## Tl6SiGeF14 (space group Cmmm), at 3 GPa
LAK results
conduction-band effective mass: 0.49 m₀

## Ge<sub>4</sub>N<sub>8</sub>SiSn (space group R3m), -0.5% biaxial strain in the (0001) plane
revPBE results
conduction-band effective mass: 0.21 m₀